compound  space group  case  functional  remark  result  lab value
AlB2-type plutonium diboride  P6/mmm, #191  +1% strain applied along the [0001] axis  DFT-r2SCAN  not the ground state  DOS within ~0.2 eV of E_F 1.004 states/eV per atom; avg. Fermi velocity v_F 2.405 10⁵ m/s; electron spin polarization in an energy window around E_F 53.85 %; largest local magnetic moment (spin contribution) 4.170 Bohr magnetons; strain energy 1.005 meV per atom; uniaxial stress (tension positive) 2.747 GPa  -
C6H18Cr2N12  R-3, #148  under 4 GPa pressure  PBEsol+SOC  -  net spin moment 0.16 μB per atom  -
La2Ir2Ag  Cmmm  -  MACE-MPA-0 (machine-learned potential)  -  ΔH_f -0.53 eV/atom  -
TiV2SSe5  P3m1, #156  -  rev-vdW-DF2  -  ΔH_f -0.90 eV/atom  -
ZnPb4S2Se3  I-4m2, #119  -  SevenNet-l3i5 (machine-learned potential)  -  lowest zone-center optical phonon frequency (negative if imaginary) -30.88 cm^-1  -
GaBAs2  Cm, #8  fixed AlBAs2 cell  DFT-r2SCAN  -  calculated bandgap energy 0.50 eV  -
LaAgZn2Si  Imm2, #44  -  vdW-DF-cx  -  DOS within ~0.2 eV of E_F 0.374 states/eV per atom  -
CsCu2P  I4_1/amd, #141  under 0.5 GPa pressure  DFT-HSE06  -  CBM effective mass 0.42 m_e  -
C4H2N2Te4  P2_1/c, #14  under 4.5 GPa pressure  SG4  -  DOS within ~0.4 eV of E_F 0.311 states/eV per atom  -
ZrSe2  R-3m  -  r²SCAN+D3(BJ)  -  mean atomic volume 25.9 Å^3/atom  -
corundum-type Mg4Ta2O9  -  under 6 GPa pressure  DFT-r2SCAN  doubtful  reciprocal of the direction-averaged inverse hole effective mass 1.296 m_e  -
TlCu2InCl6  R-3, #148  -  GW (G0W0@r²SCAN)  -  calculated E_g (direct) 2.759 eV  -
PdNiPtSi2  Pmc2_1, #26  (100)-plane biaxial strain: -1.2%  DFT-r2SCAN  -  mean atomic volume 13.2 Å^3/atom  -
CsAlTe2  Immm  at 8 GPa  DFT-HSE06  -  a-axis length 6.081 Å; unit cell dimension b 7.410 Å; c 10.96 Å; density ρ 5.583 g cm⁻³; mean NN distance 2.768 Å  -
MgCu2-type PuAl2  -  -  DFT-PBEsol  not the ground state; without LO-TO splitting  highest-frequency Γ mode without LO–TO splitting 426 cm^-1  -
Sn4SiS4Se6  P3m1, #156  -  HSE06+D3  -  calculated E_g (direct) 1.458 eV; reciprocal of the direction-averaged inverse hole effective mass 0.520 m_e  -
C12H12S4  C2/m, #12  under 4.5 GPa pressure  HSE06+D3  -  calculated bandgap energy 2.62 eV  -
Co2Ru2GeSi  P4mm  -  DFT-PBEsol  doubtful: the cell is unstable against strain in DFT  elastic stiffness c11 272.6 GPa; elastic stiffness c12 125.5 GPa; elastic stiffness c13 149.3 GPa; elastic stiffness c33 382.5 GPa; elastic stiffness c44 -33.44 GPa  -
B1 magnesium telluride  -  +1% strain applied along the [001] axis  DFT-r2SCAN  -  strong optical absorption onset E_onset at 10 μm⁻¹ 2.978 eV; reflectance at 589 nm 26.18 %; refractive index n (λ = 589 nm) 3.095; imaginary refractive index (589 nm) 0.000; refractive index n (λ = 193 nm) 1.687; imaginary refractive index (193 nm) 2.771  -
Ge2SeTe  Cm, #8  -  DFT-HSE06  -  strong optical absorption onset E_onset at 10 μm⁻¹ 1.597 eV; reflectance at 589 nm 45.21 %; refractive index n (λ = 589 nm) 4.889; imaginary refractive index (589 nm) 1.006; refractive index n (λ = 193 nm) 0.996; imaginary refractive index (193 nm) 2.478  -
Zr2Fe2GeSb  I-42d, #122  alternating spin-up and spin-down (001) planes  DFT (LDA)  -  DOS within ~0.4 eV of E_F 1.550 states/eV per atom; largest local magnetic moment (spin contribution) 0.991 Bohr magnetons  -
ScIr2Cd  Fm-3m, #225  -  DFT-r2SCAN  -  density ρ 13.53 g cm⁻³; mean NN distance 2.785 Å; a-axis length 6.431 Å; average Cd-site bond length (8 nearest neighbors) 2.785 Å  -
Be3MoN3  Cmcm, #63  -  PET-OMat-S (machine-learned potential)  -  mean atomic volume 10.2 Å^3/atom  -
scandium digermanide (ScGe2)  Cmcm, #63  -  MACE-MPA-0 (machine-learned potential)  -  mean atomic volume 18.7 Å^3/atom  -
Ga2BN3  Imm2  -  WC  without LO-TO splitting  highest-frequency Γ mode without LO–TO splitting 928 cm^-1  -
Co3Pd2  P4/mmm  on the lattice of Co3Ni2  vdW-DF-cx  -  DOS within ~0.2 eV of E_F 0.985 states/eV per atom; electron spin polarization in an energy window around E_F -61.42 %; largest local magnetic moment (spin contribution) 1.702 Bohr magnetons  -
ZrTiMo2Si2  Pmn21  -  DFT-r2SCAN  -  calculated bandgap energy 0.00 eV  -
CsLaCdTe3  Cmcm  -  CAM-B3LYP  -  calculated bandgap energy 5.21 eV  -
P4SeO7  P-1  at 4 GPa  rev-vdW-DF2  -  maximum distance from O to its first-shell neighbors 1.720 Å; dilatation ΔV/V -15.45 %  -
MgCdZn4Se6  P3m1, #156  -  DFT-PBEsol  -  reciprocal of the direction-averaged inverse hole effective mass 0.365 m_e; Hill shear modulus 21.68 GPa; VRH-averaged elastic modulus E 57.90 GPa; elastic stiffness c11 88.35 GPa; elastic stiffness c12 45.30 GPa  -
dibismuth triselenide (Bi2Se3)  P31c, #159  (10-10)-plane biaxial strain: -1%  revM06  -  calculated bandgap energy 2.46 eV  unstrained Bi2Se3 (R-3m): band gap = 0.3 eV (298 K)
Hg5STe4  Imm2, #44  (010)-plane biaxial strain: +1%  DFT-r2SCAN  -  maximum distance from Hg to its first-shell neighbors 2.880 Å; strain perpendicular to the (010) plane -0.876 %  -